Calculated properties

Calculations on S adatom on free-standing monolayer black phosphorus with dielectric-dependent range-separated hybrid r2SCAN yield a most stable charge with Fermi level in mid gap of 0.00 e and an only stable charge of 0.00 e.
Calculations on an isolated titanium adatom on the (111) surface of copper subjected to 1.5% tensile biaxial strain with transition-state theory on r2SCAN+rVV10 (remark: not checked against measurements; only a scale, as the barrier is under 3 kT) yield a rate per path of hopping in the easiest direction (25 °C) of 1.1e+12 s⁻¹, a rate per path of hopping in the easiest direction (100 °C) of 1.2e+12 s⁻¹, a rate per path of hopping in the easiest direction (250 °C) of 1.4e+12 s⁻¹ and a rate per path of hopping in the easiest direction (400 °C) of 1.5e+12 s⁻¹.
Calculations on the electron-impact fragmentation of PF₂Br gas into the cation PFBr⁺ and the atomic anion F⁻ with PBE0-D3(BJ)//ωB97X-D3(BJ) (remark: not checked against measurements) yield a thermochemical threshold energy at 0 K of 10.56 eV.
With HSE06 ΔSCF on r2SCAN geometries, we obtain for the H-O pair (Hᵢ–Oᵢ) in A-lanthanum oxide (charge +1, on the O site with 6 La at 2.73 Å, atom: O with 1 H at 0.98 Å, 6 La at 2.74 to 2.99 Å and 1 O at 3.40 Å, 1.0 Å from the defect) (remark: such values missed their lab check) a core-level O 1s binding-energy shift (relative to the same site in the perfect crystal) of 3.00 eV and a core-level O 1s binding-energy shift (relative to the mean over O's sites in the perfect crystal) of 2.74 eV.
Calculations on the formation of [HfCl₄(H₂O)₂] from [HfCl₃(H₂O)₅]⁺ and Cl⁻ in aqueous solution with release of 3 H₂O with LC-ωPBE-D3(BJ)/SMD//B3LYP-D4 with no outer waters (remark: the same calculation in ωB97M-V/SMD missed its lab check; the method's mean absolute error on like measurements is 8.8 log units) yield a log10 of the binding constant at 25 °C of 13.9.
Calculations on tetragonal (P42/nmc) Hf0.5Zr0.5O2 with Ce on 6.25% of the cation sites (clamped to the polar phase's (111) plane at -1% biaxial strain, in its own lowest orientation, one quasi-random Hf15Zr15Ce2O64 cell) with r2SCAN (remark: the same calculation in r2SCAN+rVV10 missed its lab check; functionals disagree widely) yield a mean static permittivity (at fixed strain) of 989.2, a static permittivity normal to the film (at fixed strain, with its fourfold axis at about 55° to the film's normal) of 2042.9, a lowest principal static permittivity (at fixed strain) of 19.0, a middle principal static permittivity (at fixed strain) of 58.8 and a highest principal static permittivity (at fixed strain) of 2889.9.
Calculations on interstitial H (charge 0; as H on metal; nearest metals Zn at 1.7 Å, Zn at 1.8 Å, Zn at 2.1 Å, Zn at 3.5 Å and Ga at 3.5 Å) in amorphous oxide with a metal composition of In:Ga:Zn = 2:1:3 with r2SCAN (remark: not checked against measurements; a learned potential made the glass; the structure isn't a minimum in HSE06; this form is never the stable one in HSE06) yield a standard deviation of the whole ESR pattern from In, Ga and H hyperfine splittings of 8.4 mT, a standard deviation of the whole ESR pattern from In, Ga and H hyperfine splittings (without the nucleus that adds most) of 4.0 mT and a participation ratio of the spin (as a share of a cell of about 160 atoms) of 0.092.
With HSE06, we obtain for a missing Si atom (VSi) in orthorhombic disilicon dinitride oxide (Si₂N₂O) (Cmc2₁, no. 36) (net spin 1 μB at charge -1 and 0 μB at charge -2, in a metastable form at charge -2) (remark: one charge is never the lowest (negative U); such values missed their lab check) a relaxation energy (charge -1, from the geometry of charge -2) of 1.02 eV, a Huang Rhys factor (charge -1, from the geometry of charge -2) of 14, an effective phonon energy (charge -1, along the -1/-2 configuration coordinate) of 64 meV, a relaxation energy (charge -2, from the geometry of charge -1) of 1.17 eV, a Huang Rhys factor (charge -2, from the geometry of charge -1) of 15 and an effective phonon energy (charge -2, along the -1/-2 configuration coordinate) of 69 meV.
Calculations on gaseous Mo(NtBu)2Me2⁺ (doublet, cation of: bis(tert-butylimido)dimethylmolybdenum) with ωB97X-D3(BJ) yield a Hirshfeld charge on the Mo atom of 0.83 e, a Hirshfeld charge on each tert-butylimido ligand of 0.14 e, a Hirshfeld charge on each methyl ligand of -0.05 e, a Hirshfeld spin population on the Mo atom of -0.21, a Hirshfeld spin population on each tert-butylimido ligand of 0.60 and a Hirshfeld spin population on each methyl ligand of 0.
Calculations on an O vacancy at the 180° domain boundary on the (010) plane in polar Pca2₁ Hf₀.₅Zr₀.₅O₂ (with the tetragonal pattern reversed and the polar layers in register, which is locally Pbca, cations ordered in planes that alternate along c, at +1% biaxial strain across the polar axis, charge 0, defect at (0.25, 0.25, 0.25) of the non-polar parent's cell, 4-fold O site, one defect per 53 Å² of wall, wall moving with oxygen crossing the cation plane) with LDA on r2SCAN+rVV10 geometries (remark: not checked against measurements) yield a barrier for the wall to step through the defect (easier direction) of 0.812 eV, a barrier for the wall to step through the defect (harder direction) of 0.817 eV, a highest overall climb for the wall to pass the defect (easier direction) of 0.817 eV, a highest overall climb for the wall to pass the defect (harder direction) of 0.821 eV and a barrier for the same area of wall without the defect of 0.783 eV.
With r2SCAN+rVV10, we obtain for MoO2Cl2 adsorbed on a full inhibitor layer of acetylacetone (enol) (bound by Hacac → C5H7O2* + ½ H2; 2.7 per nm²) on bare (0001) face of cobalt (1.47 nm² cell) (remark: the adsorbed precursor is ionized, so this holds only at about one per cell) a shortest distance from the molecule's Mo to an inhibitor's H of 3.10 Å, a height of the precursor's Mo above the undisturbed layer's top heavy atom of 2.6 Å and a net Bader charge of the adsorbed molecule of -0.46 e.
Calculations on benzene adsorbed on hydroxylated monoclinic HfO2(-111), with 2.3 terminal OH and 2.3 bridging OH per nm² (coverage 0.76 per nm², intact) with HSE06-D3//r2SCAN+rVV10 (remark: not checked against measurements) yield an adsorption energy (negative if bound) of -0.82 eV.
With transition-state theory on rev-vdW-DF2//r2SCAN+rVV10, we obtain for the reaction N-H* + Ru(acac)2(CO)2 → N-Ru(acac)(CO)2* + Hacac (Ru(acac)2(CO)2 = bis(acetylacetonato)dicarbonylruthenium) on AlN(0001) surface terminated by NH₂ on three quarters of the top Al and by NH₃ on the remaining quarter (1.00 nm² cell, gas at 10 Pa) (remark: this method missed its lab check on sticking probabilities; a higher saddle may lie on the way; crowded by its periodic images; no saddle was found; the polar slab has an unscreened field) a log10 of the net rate per site in s⁻¹, ignoring competing reactions (150 °C) of -10.5, a log10 of the net rate per site in s⁻¹, ignoring competing reactions (250 °C) of -8.8, a log10 of the net rate per site in s⁻¹, ignoring competing reactions (350 °C) of -7.7 and a log10 of the net rate per site in s⁻¹, ignoring competing reactions (450 °C) of -6.9.
Calculations on Mo(CO)6 adsorbed on a full inhibitor layer of pyridine (bound by pyridine → C5H4N* + ½ H2; 4.6 per nm²), less one molecule per cell, on bare (110) face of molybdenum (1.54 nm² cell, gas at 10 Pa) with transition-state theory on optB88-vdW//r2SCAN+rVV10 (remark: not checked against measurements; it binds more strongly between the inhibitors; with estimated vibrations) yield a log10 of the equilibrium fractional coverage by the intact molecule, ignoring reactions (250 °C) of -7.8.
Calculations on Oᵢ diffusion in face-centered cubic aluminum (path: the lowest for long-range travel) with PBEsol (remark: this method missed its lab check) yield a migration volume (positive if pressure raises the barrier) of 2.1 Å³, a slope of the migration barrier with tensile biaxial strain in the (111) plane (minimum over orientations) of -18 meV/%, a slope of the migration barrier with tensile biaxial strain in the (111) plane (maximum over orientations) of -6 meV/%, a slope of the migration barrier with tensile strain under uniaxial stress along [100] (minimum over orientations) of -19 meV/% and a slope of the migration barrier with tensile strain under uniaxial stress along [100] (maximum over orientations) of 28 meV/%.
Calculations on the gas-phase reaction WCl4 + NH3 → WCl3(NH2) + HCl with r2SCAN-D4//PBE0-D3(BJ) (remark: not checked against measurements; the saddle lies below the separated products; the barrier from the reactants' complex may be much higher) yield an activation enthalpy at 298 K (one step, from separated reactants) of 45.1 kJ/mol.
Calculations on SiH3(NMe2) adsorbed on a free monolayer of MoS2 (coverage 0.72 per nm², intact) with rev-vdW-DF2//r2SCAN+rVV10 (remark: not checked against measurements) yield an adsorption energy (negative if bound) of -0.45 eV.
With transition-state theory on r2SCAN+rVV10 (no better than guessing on published processes), we obtain for the initial uptake of MoCl5 after the inhibitor pyrrole (100 Pa; a full layer wherever it stays) on bare Mo(110) surface relative to amorphous SiO₂ with 4.1 OH nm⁻² (precursor at 10 Pa) (remark: this method missed its lab check on sticking probabilities; first steps on ideal surfaces, not a film's selectivity; one patch of a glass that a learned potential made; the limits are for a further step that takes 1 s or no time; the slab has a lower form; this approach missed its lab check on selectivity; uptake on Mo(110) is rough; uptake on SiO2 is rough) a lower limit of log10 of the uptake rate on Mo(110) over that on SiO2 (550 °C) of -1.8 and a upper limit of log10 of the uptake rate on Mo(110) over that on SiO2 (550 °C) of 2.2.
Calculations on Hf-substituted wurtzite ZnO (cation-site fraction 4.17%) with compensating cation vacancies (cation-site fraction 4.17%) (stress-free, one quasi-random Zn44Hf2O48 cell) with r2SCAN+rVV10 yield a density of 5.909 g/cm³, an effective polar phonon frequency (perpendicular to c) of 387 cm-1 and an effective polar phonon frequency (along c) of 343 cm-1.
Calculations on the Kr–Mo pair (neutral atoms, isolated) (lowest electronic state found, spin-unrestricted) with scalar-relativistic LDA (remark: unlike r2SCAN's) yield a net number of unpaired spins (1.3 Å apart) of 0.00 and a net number of unpaired spins (2.2 Å apart) of 4.
Calculations on SiH₃(NiPr₂) on bare beta-Ga₂O₃(010) (coverage 0.73 per nm², reacted: split into SiC6H16N (on Ga and O) and H (on Ga), 1 Si-H bond opened) with HSE06-D3//r2SCAN+rVV10 (remark: not checked against measurements; the surface is metastable, as it has a lower form; other products may be lower) yield a reactive adsorption energy from the gas (negative if exothermic) of -3.61 eV.
With r2SCAN+rVV10, we obtain for InSe monolayer, free-standing, with one top-side Se point vacancy and one Pt atom (remark: not checked against measurements) a barrier to pass through the sheet from its deepest site of 3.29 eV.
With rev-vdW-DF2//r2SCAN+rVV10, we obtain for HNEtMe adsorbed on bare α-Al2O3(0001) (coverage 0.73 per nm², intact) an adsorption energy (negative if bound) of -2.08 eV.
With rev-vdW-DF2, we obtain for Ti(cyclo[CCHCHCHCHCH])(C6H6) adsorbed on Al-terminated Al3Ti(110) a net Bader charge on the adsorbate of -0.33 e, a work function change on adsorption (one adsorbate per 1.87 nm²) of -0.60 eV and a highest harmonic wavenumber of the adsorbate of 3122 cm-1.
Calculations on an O vacancy with added H (charge +1; 0.4 Å into the amorphous HfO2 from the interface; nearest its centre are H at 0.0 Å, O at 1.0 Å and O at 1.8 Å) in a stack of amorphous HfO₂ on an amorphous In₃GaZn₂O₈ substrate with PBEsol on HSE06 geometries (remark: atoms' shifts narrowly missed their lab check; one small model of the interface; atoms move off their sites; the passivant doesn't stay bonded at the defect) yield an initial-state Hf 4f binding-energy shift caused by the defect (one atom 2.5 Å from the defect's centre) of 0.43 eV, an initial-state Hf 4f binding-energy shift caused by the defect (one atom 2.8 Å from the defect's centre) of 0.24 eV, an initial-state Zn 2p binding-energy shift caused by the defect (one atom 3.1 Å from the defect's centre) of 0.83 eV, an initial-state O 1s binding-energy shift caused by the defect (one atom 3.1 Å from the defect's centre, the lower in value of 2 sorts there) of 0.06 eV, an initial-state O 1s binding-energy shift caused by the defect (one atom 3.1 Å from the defect's centre, the higher in value of 2 sorts there) of 0.18 eV and an initial-state In 3d binding-energy shift caused by the defect (one atom 3.1 Å from the defect's centre) of 0.13 eV.
With r2SCAN, we obtain for orthorhombic TiPtSi (Pnma, no. 62) (r2SCAN structure, axes b < a < c) a ballistic conductance per area (across the (111) plane) of 0.0830 ×10¹⁵ S/m².
Calculations on CH₃C(CH₃)N* dissociation to CH₃C(CH₂)N* + H* on the CoSi(100) surface exposing both Co and Si with harmonic transition-state theory on RPBE//rev-vdW-DF2 yield a log10 of the forward rate constant in s⁻¹ (200 °C) of -0.4, a log10 of the forward rate constant in s⁻¹ (300 °C) of 1.7, a log10 of the forward rate constant in s⁻¹ (400 °C) of 3.2 and a log10 of the backward rate constant in s⁻¹ (300 °C, per site at unit coverages) of 8.6.
Calculations on B on Si's site in TiSi (Pnma) with r2SCAN yield a relaxation volume (192-site supercell) of -8.6 Å³, a distance from the defect atom to the nearest Si atom of 2.19 Å, a displacement of the B defect atom from the center of its site of 0.11 Å and a Bader charge of the B defect atom of -1.56 e.
Calculations on a short-circuited RhAl/KNbO₃/RhAl (001) heterostructure with Rh-terminated RhAl and with KNbO₃ in the tetragonal P4mm phase (17 cation planes thick, ending in NbO2, CsCl-type RhAl strained to fit the film, abrupt single-domain model) with RPBE on r2SCAN+rVV10 geometries (remark: the same calculation in r2SCAN+rVV10 missed its lab check; the electrode is strained by up to 5.6%; sensitive to the k-mesh; carriers spilled into the film in r2SCAN+rVV10, so barriers and fields reflect a pinned band edge, not the interface; includes any change in the interface's bonding) yield a change in the electron barrier on polarization switching (pointing away from the electrode minus toward it) of 0.34 eV.
With PBEsol, we obtain for a 2-atom Ru cluster on θ-TaN(0001) with a full layer of NH in the sites of the next N (lowest heaped or upright form) (remark: an idealized termination) a shortest Ru-Ru distance within the cluster of 2.03 Å, a shortest distance to a surface N atom of 2.04 Å, a net Bader charge on the cluster of 0.29 e, a net Hirshfeld spin moment on the cluster of 0.0 μB and an adhesion energy against the free cluster frozen in this shape (positive if bound) of 3.23 eV.
With ωB97X-D3(BJ), we obtain for the protonolysis reaction SiH₂Cl₂(g) + CH₃CH(CH₃)OH(g) → SiH₂ClOCH(CH₃)₂(g) + HCl(g) a reaction entropy at 298 K and 1 bar of -23.2 J/(mol K) and a zero-point contribution to the reaction enthalpy of -9.4 kJ/mol.
Calculations on a freestanding (111)-oriented film of cubic ZrO₂ (P4̄3m, 4 cation layers thick) (bare, held to its symmetry) with one-shot HSE06 on r2SCAN+rVV10 orbitals and geometries (remark: not checked against measurements; keeps its phase only while its symmetry is held) yield a surface energy (mean of both faces) of 1.09 J/m2 and an energy relative to the bulk monoclinic (P21/c) phase of 508.9 meV per cation.